According to DFT-PBE, the CsI3(001) surface (space group Pnma) (15.7 Å film) has a surface energy of 0.06 J/m2. According to DFT-PBEsol, the alpha-Ta(110) surface (9.3 Å film) has a surface energy of 2.60 J/m2. In the lab, Ta (bcc, Im-3m) shows a mean surface energy of 2.9 J/m² (value for 0 K). At the DFT-PBE level, the rutile TiO2(100) surface (4.6 Å film) shows a surface energy of 0.57 J/m2. In experiments on TiO2 (rutile, P42/mnm), the mean surface energy is 2.2 J/m² (anhydrous surface). At the DFT-PBE level, the (100) surface of W4Re (space group C2/m) (19.4 Å film) shows a surface energy of 3.50 J/m2. At the PET-OMat-S (machine-learned potential) level, the AuHf2(001) surface (space group I4/mmm) (17.6 Å film) shows a surface energy of 2.34 J/m2. According to PET-OMAD-S (machine-learned potential), the (10-10) surface of AuCuSb2 (space group P-3m1) (14.9 Å film) has a surface energy of 0.54 J/m2. At the DFT-PBE level, the SnS2(110) surface (space group Pa-3) (6.8 Å film) shows a surface energy of -0.08 J/m2. At the DFT (LDA) level, the ilmenite-type TiZnO3(0001) surface (4.6 Å film) (remark: doubtful: it includes the strain energy of another functional's geometry) shows a surface energy of 1.05 J/m2. At the DFT (r2SCAN) level, the GaAuLi2(110) surface (space group F-43m) (8.7 Å film) shows a surface energy of 0.87 J/m2. At the PET-OMat-S (machine-learned potential) level, the (001) surface of In (space group I-43d) (5.6 Å film) shows a surface energy of 0.36 J/m2. As measured, In (I4/mmm) has a mean surface energy of 0.63 J/m² (generally measured just below the melting point). According to DFT (LDA), the CdPbTe2(100) surface (space group Pmn21) (6.8 Å film) (remark: doubtful: it includes the strain energy of another functional's geometry) has a surface energy of 0.55 J/m2. According to DFT (r2SCAN), the NaCl-type CsBr(001) surface (3.6 Å film) (remark: doubtful: it includes the strain energy of another functional's geometry) has a surface energy of 0.10 J/m2.